Simulation summary

Formula  Space group  System  Functional  Remark  Result
Zn diffusion along the Σ7 (321)[-111] symmetric tilt grain boundary in fcc Rh  -  -  RPBE  the same calculation in r2SCAN missed its lab check; may depend on the cell's width  activation energy in the easiest direction minus the bulk's -1.58 eV; activation energy in the easiest direction minus the bulk's, plus the segregation energy -1.72 eV
bare 4H-SiC(11-20)  -  surface C atom (bonded to H and 3 Si; level with the adsorbate-free surface's top heavy atom) beside reacted H2O (split into OH (on Si) and H (on C)), coverage 0.93 per nm²  PBEsol ΔSCF on r²SCAN+rVV10 geometries  other products may be lower  core-level C 1s binding energy (from the vacuum level of the adsorbate-free surface, calibrated to one measured line) 288.94 eV; core-level C 1s binding-energy shift (relative to the substrate's own line) 0.84 eV
a 2-atom Bi cluster on bare CoSi2(111), ending in a Si-Co-Si trilayer  -  lowest form found, unreacted with the surface  RPBE  the same calculation in r2SCAN+rVV10 missed its lab check  binding energy per atom against isolated adatoms (positive if bound) -0.34 eV; energy to detach one atom as an isolated adatom -0.68 eV; binding energy per atom against free atoms (positive if bound) 2.78 eV
monoclinic ZrO2  P21/c  Cl on O's site next to Ta on Zr's site, charge -1, spin 1/2, on the O site with 3 Zr at a mean 2.09 Å, about C1 symmetry, nucleus: O with 3 Zr at 2.04 to 2.15 Å, 3.44 Å from the atom with the most spin  r²SCAN on HSE06 geometries  this charge is never the stable one  net spin on the atom (in its Voronoi cell) 0.022 electrons
thermal ALD of Ni2Al3 on Al-terminated Ni2Al3(10-11) from NiCp2, then Al(CH3)3, then H2  -  doses: 10 Pa for 2 s then 100 Pa for 10 s then 100 Pa for 10 s, with 5 s purges  a mean-field microkinetic model on rev-vdW-DF2 (worse than guessing on published processes)  this model missed its lab check; the model has no sink for the precursor's carbon, so any that stays limits growth; no growth of Ni2Al3, with solid C favoured; that may be false, as this functional puts deposition too far uphill  net Al growth per cycle (200 °C) 0.00 atoms/nm²; net Ni growth per cycle (200 °C) 0.00 atoms/nm²; net Al growth per cycle (300 °C) 0.010 atoms/nm²; net Ni growth per cycle (300 °C) 0.00 atoms/nm²
monoclinic HfO2  P21/c  Ti on Hf's site next to interstitial O, charge +1, spin 1/2, about C1 symmetry, nucleus: Ti with 7 O at 1.88 to 2.28 Å, part of the defect, 2.96 Å from the atom with the most spin  PBEsol on HSE06 geometries  not checked against measurements  quadrupole coupling eQVzz/h of ⁴⁷Ti 10.5 MHz
amorphous oxide with a metal composition of In:Ga:Zn = 1:3:2  -  In atom (bonded to 5 O; 3.31 Å from the defect) at an O vacancy holding one H (charge -1; as H on metal; the missing O was bonded to 2 Ga and 1 Zn; nearest metals Ga at 1.6 Å, Zn at 1.7 Å, Ga at 1.9 Å, Ga at 2.9 Å and Zn at 3.4 Å)  r2SCAN meta-GGA  such values missed their lab check, which had only other elements; a learned potential made the glass; it may ionize in a larger cell; metals trap two of the electrons, and in HSE06 such forms are almost never as stable as charge +1  quadrupole coupling C_Q of ¹¹⁵In -306 MHz; field-gradient asymmetry η 0.70
Ni(CO)4 on CH3-precovered (5.7 nm⁻²) Ni-terminated δ-Ni2Si(100), b<a<c  -  1.05 nm² cell  r²SCAN+rVV10//rev-vdW-DF2  the same calculation in rev-vdW-DF2 missed its lab check on clean surfaces; the layer rearranges into a higher form than its reference, and a lower one may exist; it may split as it lands; an adsorbed state may be short-lived  change in adsorption energy from the clean surface (positive if weaker) 0.66 eV
aqueous oxidation of the Si-Si bond of SiF3-SiH2CH3 (a cluster model of carbon-doped silicon) by H2O2  -  3 further explicit waters, etchant at 1 mol/L, multistep oxidation  PBE0-D3(BJ)/SMD//B3LYP-D4  this method missed its lab check  Gibbs energy barrier at 25 °C (largest rise from the reactants or any minimum reached first) 57.5 kJ/mol; log10 of the Eyring rate per bond in s⁻¹ (25 °C, 1 mol/L of etchant) 2.7
Ru(C2H5)F4* + H* -> RuF4* + C2H6* on Al/Ru-terminated RuAl (110)  -  -  optB88-vdW//rev-vdW-DF2  this method puts whole depositions too far uphill  reaction energy (each species adsorbed separately) -0.25 eV
organosilicate glass (SiCOH) with CH2 as a quarter of its bridges (modelled as Si32C16O48H32)  -  reaction Si-C + CH3OH → Si-OCH3 + H-C of one molecule with one Si-C bond, at one 1.84 Å bond picked for a low product, with the attacked Si bonded to 3 O and 1 C, and the leaving C to 2 H and 2 Si at angles of 106°, 111° and 117° to the bond  rev-vdW-DF2 on r²SCAN+rVV10 geometries  not checked against measurements; the glass is a bond-switching model  energy of the molecule beside the bond before it reacts (relative to the free gas and the empty glass) -0.63 eV
amorphous Ga-Zn oxide (Ga:Zn = 2:1)  -  Zn atom (with a share of the trapped electrons; neighbours O at 2.03, 2.06 and 2.44 Å; nearest metal Ga at 2.43 Å; 1.74 Å from the defect) at an O vacancy (charge 0; the missing O was bonded to 2 Ga and 1 Zn; nearest metals Ga at 1.7 Å, Zn at 1.7 Å, Ga at 2.4 Å, Ga at 3.2 Å and Ga at 3.5 Å)  LAK on r²SCAN geometries  such values missed their lab check; a learned potential made the glass; the sign means little, as η is near 1  quadrupole coupling C_Q of ⁶⁷Zn 21.3 MHz; field-gradient asymmetry η 0.97
HZO (HfZrO4)  Pc, #7  Al(Zr) center, net spin 1 μB at charge 0 and 0 μB at charge -1  HISS + one-dimensional multiphonon theory with HSE06 coupling  the same atoms are lower as another defect; the host also self-traps holes; near or past the s-wave limit, so it only shows fast capture; such values missed their lab check badly, and real capture can be far faster  direct multiphonon capture cross-section at 300 K (hole capture at charge -1) 2.6e-13 cm²
rutile GeO2, clean (110) surface  -  ordered monolayer of the alcohol C8H18O (R-OH → RO* + H*, R = octyl, H* on a surface anion), 4.2 molecules per nm², 3 per cell  rev-vdW-DF2  this kind of calculation missed its lab check; sensitive to the slab's thickness; such tilts were far too large; protons moved, so the layer isn't quite the equation's product  mean tilt of the tails from the surface normal 43.7 degrees
TaN  P-6m2  added Sb atom, having taken the site of one N, which it pushed off  r2SCAN meta-GGA  -  Bader charge of Sb -0.35 e; magnetic moment of Sb 0.06 μB; relaxation volume 31.0 Å³; shortest Sb-N distance 2.12 Å; shortest Sb-Ta distance 2.44 Å
Ga adatom on free-standing 1H-MoSe2 monolayer with a MoSe_3 vacancy cut from the upper face, one Mo removed with three of its Se neighbours  -  at its deepest site  r²SCAN+rVV10  -  height above the sheet's mid-plane 0.10 Å; Bader charge of Ga 0.52 e; Hirshfeld moment of Ga 0.03 μB; net spin moment 1 μB; shortest Ga-Se distance 2.47 Å; shortest Ga-Mo distance 2.68 Å
uncovered (111) face of iridium  -  C atom (bonded to 3 H and Al) of intact adsorbed AlMe2(OiPr), coverage 0.98 per nm²  PBEsol ΔSCF on r²SCAN+rVV10 geometries  not checked against measurements; partly dissociated, with a bond stretched by over 18%  core-level C 1s binding-energy shift (relative to C bonded to 3 H and Al in gaseous AlMe2(OiPr), 1.95 Å from its heavy neighbour, after adding the adsorbate-free surface's work function) -0.89 eV
Sn-doped tetragonal Hf0.5Zr0.5O2 (P42/nmc) with 6.25% of the cation sites substituted  -  clamped to the polar phase's (111) plane at +2% biaxial strain, in its own lowest orientation, one quasi-random Hf15Zr15Sn2O64 cell  r²SCAN+rVV10  the tetragonal cell is distorted, and is tetragonal only on average  mean Born effective charge of Sn 4.38 e; mean Born effective charge of Hf 5.22 e; mean Born effective charge of Zr 5.33 e; mean Born effective charge of O -2.61 e
the gas-phase ion-pair formation e⁻ + Se(NH2)(NEt2) → Se(NH2)⁻ + NEt2⁺ (rearranged) + e⁻  -  -  PBE0-D3(BJ)//ωB97X-D3(BJ)  not checked against measurements  thermochemical threshold energy at 0 K 5.74 eV
InMe3 adsorbed on Si(111), with one OH on each top Si atom  -  coverage 0.87 per nm², intact  r²SCAN+rVV10  not checked against measurements; an idealized termination; at best metastable, as a reacted form is lower in r2SCAN+rVV10  adsorption energy (negative if bound) -0.82 eV
C interstitial near the nitrided SiO2/4H-SiC interface on the polar faces  -  0.6 Å into the amorphous SiO2 from interface 2, the C face, (000-1), of 4H-SiC against nitrided SiO2, bonded to 1 C + 1 O at charge +2, bonded to 1 C + 1 O + 1 Si at charge -2  HSE06 hybrid DFT  one site in one model; one charge is only metastable; includes a wider rearrangement of the stack; the defect moves or rebonds away from this site; this method missed its lab check; includes rebonding  vertical level above valence band of 4H-SiC (charge -1 to 0) 1.76 eV; relaxation energy after the vertical transition (charge -1 to 0) 1.43 eV; mass-weighted displacement ΔQ between the charge states (0/-1) 16.0 amu^½ Å
reaction Co(tmeda)Cl2* → Co(CH3N(CH3)CH2CHN(CH3)CH3)Cl2* + H* on Co(0001)  -  tmeda: tetramethylethylenediamine  rev-vdW-DF2  this method missed its lab check; a bond is so stretched that an adsorbate may be little more than its pieces; the barrier may be far too high, as the path may not begin at the reactant's lowest pose; it probably has a faster way to split; further bonds break past the saddle  activation barrier from the adsorbed reactant 2.69 eV
amorphous Si4O5N2  -  reaction Si-N + HBr → Si-Br + H-N of one molecule with one Si-N bond, at one 1.62 Å bond picked for a low transition state, with the attacked Si bonded to 4 N, and the leaving N to 2 Si at an angle of 142° to the bond  r²SCAN+rVV10  a learned potential made the glass  zero-point correction to the energy of the molecule beside the bond before it reacts (relative to the free gas and the empty glass) 0.04 eV
amorphous oxide with a metal composition of In:Ga:Zn = 3:2:1  -  Zn atom (neighbours O at 1.98, 1.98 and 1.99 Å; H at 1.67 Å; nearest metal Zn at 3.15 Å; 1.67 Å from the defect) at an O vacancy with one H 2.4 Å away (charge -1; as H on metal; the missing O was bonded to 1 In, 1 Ga and 2 Zn; the metals nearest to the vacant site are In at 1.7 Å, In at 1.9 Å, Ga at 2.5 Å, In at 2.5 Å and In at 3.4 Å)  HSE06 ΔSCF on r²SCAN geometries  not checked against measurements; a learned potential made the glass; it may ionize in a larger cell; metals trap two of the electrons, and in HSE06 such forms are almost never as stable as charge +1; without the cell's charged background, about 0.2 eV higher per unit of positive charge  core-level Zn 2p binding-energy shift (relative to its element's mean in the defect-free film) 0.00 eV